Simulation summary

Cu2Mn6MgBa3As6Te2 (space group Imm2), transition: Curie by r2SCAN fit to orders -> mean-field estimate of the Curie point from J_ij fitted to spin-configuration energies 1160 K, θ_CW (fit to energies of magnetic configurations) -2097 K, magnon bandwidth from energy mapping 175 meV
VO2 (space group Pca2_1), transition: Curie by r2SCAN+U fit to orders -> mean-field estimate of the Curie point from J_ij fitted to spin-configuration energies 323 K, θ_CW (fit to energies of magnetic configurations) 323 K, spin-wave stiffness D from energy mapping 331 meV Å² [measured: VO2 (P42/mnm): Curie-Weiss temperature = -629 K (fit above the metal-insulator transition)]